Cd₂Zn₃S₃Se₂ [Cm], point defect Vac_S⁰ (next to 1 Cd and 3 Zn), 30-atom cell, from the pure elements by optB88-vdW (remark: doubtful: it includes the strain energy of another functional's geometry) → E_f 3.18 eV
RuNi₆Cu [P4/mmm], point defect Cu_Ru⁰, 32-atom cell, from the pure elements by vdW-DF2 (remark: doubtful: it includes the strain energy of another functional's geometry) → E_f -0.67 eV
TiMn₂S₆ [P3̄m1], point defect Vac_S⁰ (site 2 of 3), 36-atom cell, from the pure elements by rVV10 → E_f 1.82 eV
TiAgAl₂ [P4mm], point defect Vac_Al⁰ (next to 4 Ag and 8 Al), 32-atom cell, from the pure elements by r2SCAN → E_f 0.29 eV